DFT results

Crystal & Case & Functional & Remark & Result \\
\hline
interstitial H near the Al2O3/GaN(0001) interface & interface 1: amorphous Al2O3 on the (0001) Ga-terminated face of GaN, site 5.1 Å into the Al2O3, bonded to 1 O at q = +1, to 1 Al at q = -1 & HISS & one site in one model; one charge is only metastable; includes a wider rearrangement of the stack; the H stays a proton, with its electrons on the stack's own atoms; the same calculation in HSE06 missed its lab check & (+1/0) charge transition level above the VBM of GaN 5.63 eV \\
V_N near the interfaces of Si3N4 on polar-terminated GaN & 5.1 Å into amorphous Si3N4 from interface 1 (Ga face, (0001), of GaN), site bonded to 3 Si & r2SCAN & one site in one model; includes a wider rearrangement of the stack; the same calculation in HSE06 missed its lab check & (+1/0) charge transition level above the VBM of GaN 1.95 eV \\
an O vacancy near the interface of SiO2 on the polar faces of GaN & 1.2 Å into the amorphous SiO2 from interface 1, the Ga face, (0001), of GaN against SiO2, at a site bonded to 1 Ga + 1 Si & HISS & one site in one model; the same calculation in HSE06 missed its lab check & (+2/0) charge transition level above the VBM of GaN 2.90 eV \\
near-interface H_i at the GaN(0001)/pseudomorphic Al0.25Ga0.75N interface & 5.0 Å into the Al0.25Ga0.75N from interface 1, the Ga face, (0001), of GaN against Al0.25Ga0.75N, bonded to 1 Ga + 1 N at charge +1, bonded to 1 Al + 2 Ga at charge -1 & HSE06 & one site in one model; a metastable level; this method missed its lab check & (0/-1) charge transition level above the VBM of GaN 1.97 eV; CTL (0/-1) depth below the GaN CBM 1.24 eV; (0/-1) charge transition level above the VBM of Al0.25Ga0.75N 2.14 eV; CTL (0/-1) depth below the Al0.25Ga0.75N CBM 1.58 eV \\
Ga dangling bond (backed by three N) with added Cl near the interface of Al2SiO5 on GaN(0001) & 0.8 Å from the Al2SiO5/Ga-face GaN(0001) interface (interface 1), on the GaN side & HISS & one site in one model; a metastable level in HSE06; a lower structure may be missing; the passivant also bonds to other atoms; includes a wider rearrangement of the stack; the same calculation in HSE06 missed its lab check & (+2/+1) charge transition level above the VBM of GaN 1.57 eV; (+1/0) charge transition level above the VBM of GaN 0.44 eV \\